Simulation summary

* CaMgO2 (Pmmn, #59), +1.6% (001) biaxial strain: DFT (PBEsol) E(ε) − E(0) 5.030 meV atom⁻¹, mean in-plane stress (negative in compression) 4.284 GPa
* InGaAlN3 (Cm, #8), +1.6% (010) biaxial strain: r2SCAN meta-GGA E(ε) − E(0) 7.256 meV atom⁻¹, mean in-plane stress (negative in compression) 6.027 GPa
* GeTe2 (Fdd2), +3% biaxial strain in the (001) plane, other dimensions held: PET-OMat-S+D3(BJ) (machine-learned potential) E(ε) − E(0) 6.892 meV atom⁻¹, mean in-plane stress (negative in compression) 0.978 GPa
* CsKBe2Br6 (Cm), -0.75% biaxial strain in the (100) plane: PBEsol+D3(BJ) E(ε) − E(0) 0.548 meV atom⁻¹, mean in-plane stress (negative in compression) -0.412 GPa
* rock-salt SrO (Fm-3m), -0.8% uniaxial strain along [111]: rev-vdW-DF2 E(ε) − E(0) 0.484 meV atom⁻¹, applied uniaxial stress (σ > 0 for tension) -1.095 GPa
* BaSrSn2N4 (I-4, #82), [110] axis strained uniaxially by -1%: r2SCAN meta-GGA E(ε) − E(0) 0.233 meV atom⁻¹, applied uniaxial stress (σ > 0 for tension) -0.415 GPa
* GeSb2Se4 (R-3m, #166), [0001] axis strained uniaxially by -1.5%: DFT-LDA E(ε) − E(0) 0.906 meV atom⁻¹, applied uniaxial stress (σ > 0 for tension) -0.814 GPa
* rutile GeO2 (P42/mnm, #136), uniaxial ε_[110] = +2%, ε_⊥ = 0: DFT-LDA E(ε) − E(0) 5.587 meV atom⁻¹, applied uniaxial stress (σ > 0 for tension) 9.465 GPa
* 8H-SiC, +0.5% (0001) biaxial strain: Tersoff (force field) E(ε) − E(0) 0.949 meV atom⁻¹, mean in-plane stress (negative in compression) 2.986 GPa
* TiSi3C4 (Pmm2, #25), -0.5% (001) biaxial strain: SevenNet-l3i5 (machine-learned potential) E(ε) − E(0) 0.409 meV atom⁻¹, mean in-plane stress (negative in compression) -1.194 GPa
* Cs2RbMg3H9 (R-3m), -1% uniaxial strain along [11-20]: SG4 E(ε) − E(0) 0.282 meV atom⁻¹, applied uniaxial stress (σ > 0 for tension) -0.486 GPa
* Mg2C (Fm-3m), +0.75% biaxial strain in the (110) plane: DFT-LDA E(ε) − E(0) 1.061 meV atom⁻¹, mean in-plane stress (negative in compression) 1.744 GPa
* B3 AlP, (111)-plane biaxial strain: +3%, cell clamped out of plane: optPBE-vdW E(ε) − E(0) 22.39 meV atom⁻¹, mean in-plane stress (negative in compression) 5.394 GPa
* La2Pd2O5 (P42/m, #84), shear strain of +4.5% between the [001] and [110] directions: r2SCAN meta-GGA E(ε) − E(0) 4.331 meV atom⁻¹, τ 2.179 GPa
* SiGe (P63mc, #186), -0.5% (10-10) biaxial strain: DFT (PBEsol) E(ε) − E(0) 0.625 meV atom⁻¹, mean in-plane stress (negative in compression) -0.950 GPa
* Cs2LiTlCl6 (Fm-3m, #225), (001)-plane biaxial strain: +1.5%, cell clamped out of plane: AM05 E(ε) − E(0) 1.308 meV atom⁻¹, mean in-plane stress (negative in compression) 0.523 GPa
* Si2Ge3C (Imm2, #44), shear strain of +2.25% between the [010] and [100] directions: HSE06 hybrid DFT E(ε) − E(0) 1.616 meV atom⁻¹, τ 1.290 GPa
* BaSrAgBi (F-43m, #216), (111)-plane biaxial strain: +4.5%, cell clamped out of plane: AM05 E(ε) − E(0) 26.66 meV atom⁻¹, mean in-plane stress (negative in compression) 2.607 GPa
* FrCdCl3 (Pm-3m, #221), shear strain of +0.75% between the [110] and [001] directions: r2SCAN meta-GGA E(ε) − E(0) 0.084 meV atom⁻¹, τ 0.121 GPa
* c-BN, shear strain of +0.75% between the [110] and [001] directions: PET-OMat-S+D3(BJ) (machine-learned potential) E(ε) − E(0) 0.344 meV atom⁻¹, τ 2.856 GPa
* MnCuZn6 (P4/mmm), +1% biaxial strain in the (001) plane: r2SCAN meta-GGA (remark: doubtful) E(ε) − E(0) 0.781 meV atom⁻¹
* InSe (C2/m, #12), (100)-plane biaxial strain: +1.5%, cell clamped out of plane: r2SCAN+rVV10 (remark: doubtful: it relaxed to a cell whose proportions differ from the given one's by over 8%) E(ε) − E(0) 2.920 meV atom⁻¹, mean in-plane stress (negative in compression) 1.120 GPa
* Sn2Ge5Si (P3m1), +1.5% uniaxial strain along [0001]: HISS E(ε) − E(0) 2.696 meV atom⁻¹, applied uniaxial stress (σ > 0 for tension) 2.319 GPa
* Ga4AlPAs4 (R3m), -1.5% biaxial strain in the (0001) plane: r2SCAN meta-GGA E(ε) − E(0) 5.748 meV atom⁻¹, mean in-plane stress (negative in compression) -2.827 GPa